We ran r2SCAN with hybrid band edges on amorphous Si0.8Ba0.2O1.8 on GaN (remark: a learned potential made the glass; this method failed a lab check: barrier for electrons) and found that its conduction band offset (CBO, Si₀.₈Ba₀.₂O₁.₈ relative to GaN) is 3.07 eV. When the Pnma dicobalt silicide (100)/C2/c bismuth dioxide (111) contact is calculated with r2SCAN+rVV10 with HSE06 band edges (remark: this method failed a lab check: a barrier's change between two metals on one substrate), the n-type barrier height is 0.331 eV and the p-type barrier height is 1.98 eV. We ran r2SCAN+rVV10 on F-43m boron nitride (100) with a Pa-3 platinum diphosphide (100) overlayer and found that its minimum interfacial distance is 1.62 Å. We ran r2SCAN+rVV10 with HSE06 band edges on the Cmcm tantalum monoboride (001)/R-3m SnSb₂Te₄ (0001) contact (remark: this method failed a lab check: a barrier's change between two metals on one substrate) and found that its n-type barrier height is -0.173 eV and its p-type barrier height is 0.391 eV. When the Fd-3m SrPd₂ (111)/Fm-3m rubidium selenide (111) contact is calculated with r2SCAN+rVV10 with HSE06 band edges (remark: this method failed a lab check: a barrier's change between two metals on one substrate), the n-type barrier height is 0.0389 eV and the p-type barrier height is 2.59 eV. We ran r2SCAN+rVV10 on Im-3m potassium (100) with an I4/mmm Gd₂BiO₂ (001) overlayer, lattice match 4 and found that its work per unit area to separate the interface into two free surfaces is 1.37 J m⁻², its minimum interfacial distance is 3.51 Å and its junction contact potential is 2.88 eV. When BiOCl on SnS is calculated with r2SCAN+rVV10, the interlayer adhesion energy is 13.6 meV/Å², the interlayer distance d is 3.35 Å and the interlayer dipole step is -0.0366 eV. When P63/mmc La(0001) on Pnnm Bi2O2S(110) is calculated with r2SCAN+rVV10, the minimum interfacial distance is 2.34 Å and the dipole potential step across the interface is 0.517 eV. When R-3m GST124 (0001) grown on R-3m cadmium cyanamide (01-12) is calculated with r2SCAN+rVV10 with HSE06 band edges, the valence band lineup (GeSb₂Te₄ measured from CdCN₂) is 0.959 eV and the conduction band lineup (GeSb₂Te₄ measured from CdCN₂) is -2.41 eV. When P63/mmc C(0001) on Pa-3 SrN2O6(111) is calculated with r2SCAN+rVV10 with HSE06 band edges (remark: this method failed a lab check: a barrier's change between two metals on one substrate), the n-type barrier height is 0.696 eV and the p-type barrier height is 5.09 eV. We ran r2SCAN+rVV10 on copper (111) in contact with S-terminated Ti₂SC (0001) and found that its reversible work per unit area to separate the interface into two free surfaces is 1.89 J m⁻², its work of adhesion (capped at twice the metal surface energy) is 1.89 J m⁻², its contact angle is 88.8 ° and its equilibrium interfacial distance d0 is 2.12 Å. We ran r2SCAN+rVV10 with HSE06 band edges on Fm-3m MgS(100) on P4/nmm LiOH(001) and found that its valence band lineup (MgS measured from LiOH) is 2.94 eV and its conduction band lineup (MgS measured from LiOH) is 0.591 eV.